As on Ga's site with added H near the interface of Al2O3 on cation-terminated In0.5Ga0.5As(001), 3.1 Å inside In₀.₅Ga₀.₅As from interface 1, the cation-terminated top In₀.₅Ga₀.₅As (001) surface capped by Al₂O₃ | HSE06 (remark: one site in one model; the passivant doesn't stay bonded at the defect; not checked against measurements) | passivation energy referenced to molecular H₂ (negative = exothermic, EF at mid-gap of In₀.₅Ga₀.₅As) 0.20 eV
thermal ALD of CuAl2 on Al-terminated θ-CuAl2(001) from Cu(hfac)2, then Al(N(CH3)2)3, then H2, doses: 10 Pa for 2 s then 100 Pa for 10 s then 100 Pa for 10 s, with 5 s purges, hfac: hexafluoroacetylacetonate | a mean-field microkinetic model on RPBE//rev-vdW-DF2 (worse than guessing on published processes) (remark: this model missed its lab check; the precursor already loosens a ligand as it lands; the model has no sink for the precursor's carbon, so any that stays limits growth; saturation is unsure, as dense layers rebuild the surface; no growth of CuAl2, with solid C favoured; that may be false, as this functional puts deposition too far uphill) | net growth per cycle of aluminum at a deposition temperature of 100 °C 0.00 atoms/nm² | net growth per cycle of copper at a deposition temperature of 100 °C 0.00 atoms/nm²
amorphous InGaZnO4 of low density (5.53 g/cm³), mean spectrum of 8 random O atoms, defect-free, quenched sample 5, 1 eV broadening, energy scale calibrated to ZnO's measured peak | r2SCAN with a full core hole (remark: not checked against measurements; a learned potential made the glass) | σ_abs at the only O K-edge peak 1.04 Mb
one Ag adatom on strained Cu(110) (εxx = εyy = +3%) | r2SCAN+rVV10 | d_min(adatom–Cu) at the lowest-energy adsorption site 2.51 Å | height above the topmost atom of the clean surface at the most stable adsorption site 1.35 Å | Bader partial charge at the energetically preferred site -0.07 e | size of the adatom's Hirshfeld spin moment at its lowest-energy binding site 0.00 μ_B
OH-covered SiO₂ (101) surface (α-cristobalite model) with 4.9 (Si-O)3Si-OH groups per nm², etch step (*NH)(*O)2SiF + HF(g) + NH3(g) → (*O)2SiF2···*NH2 + NH3(g) (HF adding across the Si-N back bond, with NH3 as the proton's relay; NH in place of one of the site's O neighbours), A = 1.63 nm² per surface cell | r2SCAN+rVV10 (remark: the saddle covers only a later part of the step) | ZPE(TS) − ZPE(adsorbed state) -0.05 eV | ΔZPE of the transition state relative to the separated reactants 0.17 eV
(001)-oriented CaTiO₃/CaHfO₃ perovskite superlattice, alternating slabs 1 and 1 cation planes thick, cell and ions relaxed without stress, sp. gr. P21, pseudocubic axes ordered a ≤ b | LDA (remark: not checked against measurements; the cell is polar, so this may be a frozen ferroelectric's response) | ionic polarisation (point-charge model, formal valences) 4.1 μC cm⁻²
CHCHCHCHC* → CCHCHCHC* + H* on Al/Ru-terminated RuAl(110) | optB88-vdW//rev-vdW-DF2 (remark: the same calculation in rev-vdW-DF2 missed its lab check) | transition-state energy relative to the adsorbed reactant 0.03 eV
a-Ga₂O₃, O atom (bonded to 3 Ga; 2.64 Å from the defect) at an O vacancy with one H 3.0 Å away (charge -1; as H on metal; the missing O was bonded to 3 Ga; the metals nearest to the vacant site are Ga at 1.5 Å, Ga at 1.8 Å, Ga at 2.3 Å, Ga at 3.2 Å and Ga at 3.5 Å) | LAK on r2SCAN geometries (remark: such values missed their lab check; a learned potential made the glass; metals trap two of the electrons) | ¹⁷O quadrupolar coupling constant C_Q 4.93 MHz
amorphous In-Ga oxide (In:Ga = 1:5), O atom (neighbours Ga at 1.77 Å (which has 4 O), Ga at 1.80 Å (4 O); 2.2 Å from the defect) at an O vacancy (charge +2; the missing O was bonded to 1 In and 2 Ga; nearest metals Ga at 2.0 Å, In at 2.4 Å, Ga at 2.5 Å, Ga at 3.4 Å and Ga at 3.7 Å), 1 eV broadening, energy scale calibrated to ZnO's measured peak | LAK with a full core hole on r2SCAN geometries (remark: such values missed their lab check; a learned potential made the glass; the structure isn't a minimum in HSE06; includes a lasting rearrangement of the glass) | O K-edge onset energy (σ = 0.25 Mb) 531.26 eV | E_centroid (O K-edge XAS, 528–548 eV) 538.45 eV | O K-edge XAS peak position (1st of 3 peaks) 533.0 eV | position of the 2nd of 3 oxygen K-edge absorption peaks 536.0 eV | hν at O K-edge XAS peak 3 of 3 541.7 eV
a free-standing (100) film of 8 cation layers cut from tetragonal (P42/nmc) Hf0.5Zr0.5O2, indexed on a 3.6 × 3.6 × 5.2 Å cell, Hf and Zr in alternate planes, with 1 × (O replaced by NH) on each face per 37 Å² cell | one-shot HSE06 on r2SCAN+rVV10 orbitals and geometries (remark: not checked against measurements; it may have no barrier to the lower form; only metastable) | surface energy per unit area (mean of both faces, relative to the crystal and free NH3 and H2O at 0 K) 1.9 J/m² | relative energy ΔE with the bulk m-phase (P21/c) and isolated NH₃ and H₂O at 0 K as reference states 666.6 meV per cation
polar orthorhombic Hf₀.₅Zr₀.₅O₂(111) thin film (space group Pca2_1) with iridium (111) top and bottom electrodes shorted together, single-domain ordered-alloy film of 10 cation layers, abrupt interfaces, fcc-Ir coherently strained to the film, cubic fluorite as the polarization reference | PBEsol with a finer k-mesh on r2SCAN+rVV10 geometries (remark: the same calculation in HSE06 missed its lab check) | electron injection barrier at the electrode from which the polarization points away 1.86 eV | φBn at the interface where P points from the film into the electrode 1.99 eV | p-type Schottky barrier with polarisation pointing away from the interface 2.16 eV | hole Schottky barrier height with polarization pointing toward the interface 2.02 eV
amorphous 5:1:6 indium-gallium-zinc oxide, O atom (bonded to 2 In and 2 Zn; 3.41 Å from the defect) at interstitial H (charge +1; as a hydroxyl; nearest metals Zn at 2.4 Å, Ga at 2.5 Å, In at 2.7 Å, In at 2.7 Å and In at 3.0 Å) | r2SCAN (remark: such values missed their lab check; a learned potential made the glass; includes a lasting rearrangement of the glass; the sign means little, as η is near 1) | ¹⁷O quadrupolar coupling constant C_Q 0.77 MHz | asymmetry parameter of the nuclear quadrupole interaction 0.92